DFT results

LaAuSO2 (space group No. 4) by HSE12 => calculated smallest direct gap 2.976 eV
Mg3ZnO4 (space group No. 221), at a pressure of 10 GPa by SCAN+rVV10 => calculated smallest direct gap 4.775 eV
Ba2CuAgCd2S5 (space group No. 8), +2.25% (001) biaxial strain by HSE => calculated smallest direct gap 1.915 eV, energy relative to the unstrained cell 6.381 meV/atom, mean in-plane stress, positive in tension 1.838 GPa
Zn2AlGa3O8 (space group No. 166) by GW (G₀W₀@r²SCAN) => calculated smallest direct gap 5.398 eV
K2TeI4 (space group No. 139) by r²SCAN => calculated smallest direct gap 1.762 eV
KLi2Sb (space group No. 225) by GW (G₀W₀@PBE) => calculated smallest direct gap 2.682 eV
Si2CGe (space group No. 115) by r²SCAN+SOC (remark: doubtful: the gap is so narrow that the bands may be crossed or inverted) => calculated smallest direct gap 0.042 eV
CsAlSi (space group No. 187) by HSE => calculated smallest direct gap 1.005 eV
PdTl2F6 (space group Fm-3m) by DD-RSH-CAM => calculated smallest direct gap 4.787 eV
Na2PbGeBr6 (space group No. 146), at a pressure of 3 GPa by DD-PBE0 => calculated smallest direct gap 3.443 eV
Cd2Sn3O8 (space group No. 12), at a pressure of 3 GPa by r²SCAN0 => calculated smallest direct gap 4.320 eV
MgCdSn2P4 (space group No. 82) by GGA-PBEsol => calculated smallest direct gap 0.852 eV
Cd4ZnSeTe4 (space group No. 119) by DFT-LDA => calculated smallest direct gap 0.570 eV
CsLaTi2O6 (space group No. 12) by r²SCAN => calculated smallest direct gap 3.896 eV
InGaAl2P4 (space group No. 38), -0.5% (001) biaxial strain by HSE => calculated smallest direct gap 2.206 eV
Cu2InGaSe2Te2 (space group No. 5), +3% (001) biaxial strain by PBEsol+U => calculated smallest direct gap 0.152 eV
Cs3RbLi2P2 (space group No. 6), ε_[100] = -1.5%, uniaxial by HSE => calculated smallest direct gap 1.612 eV
NaLuS2 (space group R-3m), +3% biaxial strain in the (0001) plane by GGA-PBEsol => calculated smallest direct gap 3.128 eV
CaCd2Zn2Se5 (space group No. 160) by optB88-vdW => calculated smallest direct gap 0.662 eV
BaAgAuF6 (space group C2), +2.25% shear strain between [001] and [010] by HSE => calculated smallest direct gap 2.731 eV, energy relative to the unstrained cell -0.044 meV/atom, shear stress -0.017 GPa
Pb5S4Te (space group No. 166), -1% (11-20) biaxial strain by PBE0 => calculated smallest direct gap 1.392 eV, energy relative to the unstrained cell 1.809 meV/atom, mean in-plane stress, positive in tension -1.049 GPa
monoclinic HfMo2O8 (space group No. 15), under biaxial strain of +2% in the (001) plane, other dimensions fixed by GGA-PBEsol => calculated smallest direct gap 2.946 eV
ScAl3N4 (space group R3m), -0.75% biaxial strain in the (0001) plane by HSE => calculated smallest direct gap 4.497 eV
Rb3HCl2 (space group No. 164) by HSE => calculated smallest direct gap 4.802 eV